Computed values

Formula & Symmetry & Functional & Cell volume per atom [Å3/atom] \\
\hline
AuNaO$_{2}$ & Cmcm & r2SCAN & 15 \\
Sc3RuGa2Al3 & P-62m & PBEsol & 17 \\
Hg$_{5}$BeTe$_{6}$ & Cm & PBEsol & 32 \\
Cr$_{5}$W & P-1 & r2SCAN & 12 \\
Zr3Rh2PdIn3 & P-62m & r2SCAN & 19 \\
Zr6In4AlGa & I4/mmm & r²SCAN+SOC & 21 \\
BiMg$_{4}$Rb$_{4}$As$_{3}$ & I4mm & PBEsol & 30 \\
Ti6SnPb & F4132 & SevenNet-0 (machine-learned potential) & 18 \\
Ta6Ag3Au & Amm2 & r2SCAN & 18 \\
OsRbCsO$_{4}$ & I-4 & HSE06 & 28 \\
Ag2AlGaS4 & C2 & PET-OMAD-S (machine-learned potential) & 21 \\
MnAg8Cu2 & C2/m & PBEsol & 16 \\
Mg2Cd4Se5Te & Cm & PBEsol & 29 \\
Sn$_{3}$PbTe$_{4}$ & Cmmm & WC & 32 \\
Hf2FeNi6 & C2/m & PBEsol & 12 \\
Sn$_{2}$RbBr$_{5}$ & I4/mcm & vdW-DF-cx & 32 \\